DFT results

With HSE06, we obtain for the point defect Pt_In⁰ (next to 12 Pt) in Pt11In5 (P2/m) (Pt-rich environment, 32 atoms per supercell) (remark: doubtful: it includes the strain energy of another functional's geometry) a ΔE_f of 0.81 eV. Calculations on the point defect V_Zn⁰ in CsKZnSn (Ama2) (32 atoms per supercell, pure elements as reference) with LDA (remark: doubtful: it includes the strain energy of another functional's geometry) yield a ΔE_f of 0.72 eV. Calculations on the point defect O_i⁰ in BiSbSe3 (Pmn21) (40 atoms per supercell, pure elements as reference) with LDA (remark: doubtful: it includes the strain energy of another functional's geometry) yield a ΔE_f of -1.19 eV. With r2SCAN, we obtain for the point defect Ge_i⁰ in Ge11C (C2) (Ge-rich environment, 24 atoms per supercell) a ΔE_f of 1.75 eV.